Simulation summary

Task: estimate the HISS result for a Si dangling bond (backed by three Si) near the interface of SiO2 on Si(001) under 1.5% biaxial tension (0.9 Å into the Si from interface 2) (remark: one site in one model; shallow levels aren't counted).
Answer: stable charge across the gap of Si 0.00 e

Task: estimate the B3LYP-D4/C-PCM result for TS2 for cleavage of the Si–O bond of the SiO2 model cluster Si(OSiH3)2(OH)-OSiH3 by H3PO4 in water (3 further explicit waters, etchant at 1 mol/L, associative path; at this point: Si-O breaks).
Answer: Si-O distance (bond to the leaving group) 2.202 Å and magnitude of the imaginary frequency 80 cm-1

Q: What does ωB97M-V//r²SCAN+rVV10 give for O2 adsorbed on aminated monoclinic HfO2(001), with 3.8 bridging NH2 and 3.8 bridging OH per nm² (coverage 0.95 per nm², intact) (remark: not checked against measurements; the surface is metastable, as it has a lower form)?
A: The adsorption energy (negative if bound) is -0.19 eV.

Q: What does DFT (r2SCAN) give for nitrogen vacancy near the Al2O3/GaN(0001) interface (4.1 Å into the GaN from interface 1, the Ga face, (0001), of GaN against Al2O3, at a site bonded to 4 Ga, Fermi level at the VBM of GaN, against N2 molecules) (remark: one site in one model; not checked against measurements)?
A: The formation energy (charge +3) is 2.08 eV, the formation energy (charge +2) is 2.02 eV, the formation energy (charge +1) is 1.94 eV, the formation energy (charge 0) is 4.23 eV and the formation energy (charge -1) is 6.67 eV.

Task: estimate the LAK ΔSCF on r²SCAN geometries result for a Ga atom (neighbours O at 1.86, 1.90, 1.95 and 1.99 Å; H at 1.72 Å; nearest metal Ga at 3.00 Å; 1.72 Å from the defect) at an O vacancy holding two H (charge +2; as one H on metal and a hydroxyl; the missing O was bonded to 2 In and 2 Ga; nearest metals Ga at 1.8 Å, In at 2.0 Å, Ga at 2.4 Å, In at 2.6 Å and In at 3.7 Å) in InGaZnO4 quenched into the amorphous state at 270 K ps⁻¹ (remark: not checked against measurements; a learned potential made the glass; without the cell's charged background, about 0.2 eV higher per unit of positive charge).
Answer: core-level Ga 2p binding-energy shift (relative to its element's mean in the defect-free film) 0.40 eV

Task: estimate the optB86b-vdW result for a parallel bilayer of SnS2 on H-MoTe2 sliding from AbA BcA to AbA CaB stacking (sites lettered from the bottom, anions in capitals, strained to a common lattice) (remark: not checked against measurements; rough, as the gap is nearly or fully closed).
Answer: change in the electrostatic potential step (vacuum above minus below) 87.5 mV and switchable 2D polarization (half the magnitude of the change in the vertical dipole per area) 0.388 pC/m

Task: estimate the rev-vdW-DF2 result for the reaction Cu(CH3N(CH3)CH2CH(CH2)O)* → Cu* + CH3N(CH3)CH2CH(CH2)O* on Al-terminated θ-CuAl2(001) (remark: this method missed its lab check).
Answer: activation barrier from the adsorbed reactant 0.57 eV

Q: What does harmonic transition-state theory on RPBE//rev-vdW-DF2 give for the reaction MoBr4* + SiCl3* → MoBr3* + SiBrCl3* on Mo/Si-terminated tetragonal MoSi2(110) (remark: close to its periodic image, so may depend on the cell's size; a much lower path may exist)?
A: The log10 of the forward rate constant in s⁻¹ (200 °C, per site at unit coverages) is -1.1, the log10 of the forward rate constant in s⁻¹ (300 °C, per site at unit coverages) is 1.3, the log10 of the forward rate constant in s⁻¹ (400 °C, per site at unit coverages) is 3.0 and the log10 of the backward rate constant in s⁻¹ (300 °C, per site at unit coverages) is 6.7.

Q: What does r²SCAN with spin–orbit coupling + Boltzmann transport with a constant mean free path give for tetragonal Sr-Pb compound Sr2Pb3 in No. 127 (r2SCAN structure) (remark: the same calculation in r2SCAN missed its lab check)?
A: The apparent carrier density from the size of the mean Hall coefficient at 295 K is 1.80 ×10²² cm⁻³ and the Hall mobility at 295 K per nm of mean free path is 1.23 cm²/(V s).

Q: What does r²SCAN+rVV10 give for an α-In2Se3-type monolayer of Ga2S3 in its polar form (the polar form is taken with its fourfold metal below and sixfold above, in an applied vertical field D/ε0, positive upward, atoms held fixed) (remark: not checked against measurements)?
A: The out-of-plane electronic polarizability per area over ε0 (slope of the potential step against the field) is 7.37 Å.

Task: estimate the HSE06 ΔSCF on r²SCAN+rVV10 geometries result for an O atom (in ClMoO2; bonded to Mo; accepting an H bond from O; one of 2 alike) of the adsorbed product of the step O-H* + MoO2Cl2 → O-MoO2Cl* + HCl on MgO with a hydroxylated (111) face carrying bridging OH at an areal density of 13.1 nm⁻² (coverage 1.09 per nm²) (remark: its lab check passed, but had no case like this; the product may have lower forms; less sure, as electrons probably drifted into a level that the hole pulls down).
Answer: core-level O 1s binding energy (from the vacuum level of the adsorbate-free surface, calibrated to one measured line) 533.31 eV and core-level O 1s binding-energy shift (relative to the substrate's own line) 1.22 eV

Q: What does rev-vdW-DF2 give for the step Al(N(CH3)2)F2* → AlF2* + N(CH3)2* on the Al/Ir-terminated IrAl(110) surface?
A: The Al-N distance in the transition state (breaking bond) is 2.80 Å, the magnitude of the transition state's imaginary frequency (rigid slab) is 187 cm-1, the net Bader charge on the adsorbate in the transition state is -0.18 e and the zero-point correction to the forward barrier is -0.05 eV.

Q: What does PBE0-D3(BJ)/SMD//B3LYP-D4 with no outer waters give for the aqueous conversion of [Cu(C2H4NO2)(H2O)3]⁺ (square pyramidal, doublet, ligand bound by 1 O on N and 1 carbonyl O, protonated at amide N) to [Cu(C2H4NO2)(H2O)2]⁺ (square planar, doublet, ligand bound by 1 O on N and 1 carbonyl O, protonated at amide N) (balanced by liquid water; ligand, in any protonation state: acetohydroxamate) (remark: not checked against measurements)?
A: The standard Gibbs energy change at 25 °C is 5.6 kJ/mol.

Q: What does r²SCAN+rVV10 give for the reaction H2(g) + Cl* → H* + HCl(g) (exchange with a surface group; the two bonds swap partners) at a surface Si atom on chlorine-passivated silicon (001) 2×1 surface at +3.0% strain parallel to the surface (2.51 nm² cell)?
A: The H-Si distance at the transition state (a bond that the reaction forms) is 1.72 Å, the H-Cl distance at the transition state (a bond that the reaction forms) is 1.79 Å, the H-H distance at the transition state (a bond that the reaction breaks) is 0.88 Å, the Si-Cl distance at the transition state (a bond that the reaction breaks) is 2.63 Å and the lower bound on the transition state's imaginary frequency is 620 cm-1.

Task: estimate the hybrid DFT (HSE06) result for an O vacancy near the interface of orthorhombic Hf0.5Zr0.5O2(100) on amorphous SiO2 (0.3 Å into the orthorhombic Hf0.5Zr0.5O2 from interface 1) (remark: one site in one model; this method missed its lab check).
Answer: transition level above valence band of orthorhombic Hf0.5Zr0.5O2 (+2/0) 3.86 eV, transition level above valence band of orthorhombic Hf0.5Zr0.5O2 (0/-1) 5.02 eV and transition level above valence band of orthorhombic Hf0.5Zr0.5O2 (-1/-2) 5.05 eV

Q: What does r²SCAN on r²SCAN+rVV10 geometries give for a C atom (bonded to 3 H and N; one of 2 alike) of intact adsorbed SiMe3(NMe2) on bare Cu(111) surface (coverage 1.14 per nm²)?
A: The Bader charge of C (ground state) is 0.31 e, the Bader charge of C (with the core hole, counting its charge) is -0.80 e and the adsorbate's gain of Bader electrons with the core hole (which overstates the charge transfer) is 0.37.

Task: estimate the ωB97M-V/SMD//B3LYP-D4 result for silicon–carbon bond cleavage by the F⁻ ion in water for SiC or SiCO modeled as the cluster Si(OH)3-CH2SiH3 (6 further explicit waters, etchant at 1 mol/L, associative path) (remark: this method missed its lab check).
Answer: electronic energy of the reactant complex relative to the separated reactants -70.8 kJ/mol, electronic energy of the first transition state relative to the separated reactants (Si-F forms) -26.6 kJ/mol, electronic energy of the intermediate relative to the separated reactants (adduct) -42.4 kJ/mol, electronic energy of the second transition state relative to the separated reactants (Si-C breaks and H transfer) 76.4 kJ/mol and electronic energy of the product complex relative to the separated reactants -121.9 kJ/mol

Task: estimate the transition-state theory on rev-vdW-DF2//r²SCAN+rVV10 result for tetrakis(dimethylamido)zirconium adsorbed on a full inhibitor layer of (dimethylamino)trimethylsilane (bound by SiMe3(NMe2) → SiC5H14N* + ½ H2; 2.0 per nm²) on bare W(110) (1.48 nm² cell, gas at 10 Pa) (remark: not checked against measurements; with estimated vibrations).
Answer: log10 of the equilibrium fractional coverage by the intact molecule, ignoring reactions (250 °C) -10.3

Task: estimate the r²SCAN+rVV10 result for Pd on Cu(100) in pseudomorphic registry (1 monolayer).
Answer: work function 5.15 eV, shortest distance from the first layer to substrate Cu 2.63 Å, Bader charge per atom of the first layer -0.16 e, magnitude of the top layer's Hirshfeld spin moment per atom 0.00 μB and top layer's d-band centre relative to the Fermi level -2.25 eV

Q: What does optB88-vdW//rev-vdW-DF2 give for CHCHCHCHC on Rh(111) (remark: the same calculation in rev-vdW-DF2 missed its lab check)?
A: The formation energy (against CH4(g) and H2(g)) is 4.39 eV.

Task: estimate the r²SCAN ΔSCF on HSE06+D3(BJ) geometries result for an S atom (bonded to 1 O at 1.53 Å and 3 Mo at 2.37 to 2.39 Å; 1.5 Å from the defect's centre; 1.3 Å into the monolayer MoS2 from the interface) at an O dangling bond (backed by one Al) (charge +1; 0.2 Å into the amorphous Al2O3 from the interface) in a stack of amorphous Al2O3/monolayer MoS2 stack (remark: atoms' shifts narrowly missed their lab check; one small model of the interface; atoms move off their sites).
Answer: core-level S 2p binding-energy shift (relative to the mean line inside the monolayer MoS2 without the defect) 3.00 eV

Q: What does DFT (PBEsol) give for perovskite-phase SrHfO3 with Sr and O vacancies (1 and 1, respectively, per 8 formula units) (lowest arrangement found, stress-free, space group Pm) (remark: not checked against measurements)?
A: The calculated band gap is 3.0 eV.

Task: estimate the DFT (r2SCAN) result for a Zn atom (bonded to 4 O; 3.76 Å from the defect) at interstitial H (charge +1; as a hydroxyl; nearest metals Ga at 2.4 Å, Zn at 2.5 Å, Zn at 2.6 Å, Zn at 2.8 Å and Ga at 2.9 Å) in a-InGaZnO (In:Ga:Zn = 1:1:2) (remark: such values missed their lab check; a learned potential made the glass).
Answer: quadrupole coupling C_Q of ⁶⁷Zn -23.8 MHz and field-gradient asymmetry η 0.35

Q: What does HSE06 (relaxed in HSE06) give for N_O in a-In2O3 (at an O site originally bonded to In at 2.06 Å, In at 2.13 Å, In at 2.21 Å, In at 2.44 Å) (remark: a learned potential made the glass; not checked against measurements, and a related check on crystals missed; the RPA puts such levels lower in energy; one site in one model)?
A: The transition level below conduction band (+1/-1) is 0.35 eV.

Task: estimate the LAK on r²SCAN geometries result for a Zn atom (bonded to 4 O at 1.91 to 2.12 Å) in a-InGaZnO (In:Ga:Zn = 3:2:1) (defect-free, quenched sample 1) (remark: such values missed their lab check; a learned potential made the glass).
Answer: quadrupole coupling C_Q of ⁶⁷Zn 17.3 MHz

Task: estimate the hybrid DFT (HSE06) result for H interstitial in amorphous In-Ga-Zn-O (In:Ga:Zn = 2:1:2) (161-atom sample no. 4, Fermi level at the conduction band minimum, against ½H2) (remark: a learned potential made the glass; not checked against measurements; includes a lasting rearrangement of the glass).
Answer: formation energy at the most stable site (charge -1, as a hydroxyl beside two trapped electrons) 0.09 eV

Task: estimate the r²SCAN+rVV10 result for initially bare AlN(10-10), after adsorbing 8.6 F per nm² (0.93 nm² cell) (remark: a rebuilt layer, which a real surface needn't reach; from a provisional projection).
Answer: mean F-Al ICOHP (added F bonded to 2 Al) -4.95 eV and mean F-Al bond order ICOBI (added F bonded to 2 Al) 0.37

Q: What does r²SCAN+rVV10//rev-vdW-DF2 give for the reaction SiHCl3* → SiHCl2* + Cl* on Si-terminated C54-TiSi2(111) (remark: the same calculation in rev-vdW-DF2 missed its lab check; a lower path, on which other bonds change too, may exist)?
A: The energy of the transition state relative to the gas-phase reactant is 0.35 eV.

Q: What does r²SCAN+rVV10 give for polar orthorhombic (Pca21) Hf0.5Zr0.5O2 with Al on 6.25% of the cation sites and compensating vacancies on 1.56% of the O sites ((111) film at +1% biaxial strain, one quasi-random Hf15Zr15Al2O63 cell, uniform polarization reversal with the polar and spacer layers swapping roles)?
A: The mean travel of the anions relative to the cations is 0.443 Å and the effective charge of an anion over its travel is -1.95 e.

Q: What does PBEsol + defect scattering theory give for tetragonal lanthanum silicide LaSi2 in No. 141 (remark: not checked against measurements; this defect holds the excess only below a site fraction of about 8e-04 at 400 °C)?
A: The residual resistivity per at.% of excess Si (dilute limit, with La vacancy as the compensating defect) is 16.0 μΩ cm.

Q: What does DFT (r2SCAN) give for GaN (space group P6_3mc) doped with 6.1×10²⁰ cm⁻³ of Zn replacing 1.39% of the Ga atoms (periodic array of neutral dopants, at the undoped r2SCAN lattice, site symmetry 3m) (remark: not checked against measurements)?
A: The mean nearest-neighbor distance of Zn is 2.009 Å, the shortest nearest-neighbor distance of Zn is 2.005 Å, the longest nearest-neighbor distance of Zn is 2.010 Å, the displacement of Zn from the lattice site is 0.01 Å and the mean nearest-neighbor distance of the replaced atom in the undoped host is 1.948 Å.

Q: What does PBEsol on r²SCAN geometries give for Mn migration by the vacancy mechanism in Ti2N in P42/mnm (on Ti's site, paired with a vacancy of Ti) (remark: the same calculation in r2SCAN missed its lab check)?
A: The activation energy of diffusion at a fixed vacancy concentration is 1.97 eV.